The (0 0 1) surface plane of Sc₃MnC₃ (No. 63) (thickness t = 11.7 Å) was studied in BEEF-vdW, where its electronic density of states near the Fermi level (within about 0.2 eV) equals 0.593 states/eV per atom.
Within HSE06, the (1 0 0) surface plane of Pt₄CuGa (No. 12) (thickness t = 16.5 Å) is found to have an electronic density of states near the Fermi level (within about 0.2 eV) of 0.394 states/eV per atom.
V2Mo5 (C2/m) was studied in HISS, where its electronic density of states near the Fermi level (within about 0.2 eV) equals 0.408 states/eV per atom.
The (111) surface of Y6Al2C (Fm-3m) (16.6 Å film) was studied in r²SCAN+SOC, where its electronic density of states near the Fermi level (within about 0.2 eV) equals 0.635 states/eV per atom.
Within r2SCAN, the (1 1 0) surface plane of Nb₄WMo₅ (No. 123) (thickness t = 4.5 Å) (remark: doubtful) is found to have an electronic density of states near the Fermi level (within about 0.2 eV) of 1.409 states/eV per atom.
Within HSE06, the (11-20) surface of NbInS2 (P-6m2) (9.8 Å film) (remark: doubtful) is found to have an electronic density of states near the Fermi level (within about 0.2 eV) of 0.273 states/eV per atom.
Within HSE06, the (1 1 1) surface plane of Ti₃Ga (No. 221) (thickness t = 6.9 Å) is found to have an electronic density of states near the Fermi level (within about 0.2 eV) of 1.145 states/eV per atom.
The (101) surface of TiMo2Ga2 (P4/mbm) (9.1 Å film) was studied in r2SCAN (remark: doubtful: the cells may differ in a second way, such as a distortion that only some of them made, so their differences needn't come from the stated change), where its electronic density of states near the Fermi level (within about 0.2 eV) equals 0.565 states/eV per atom.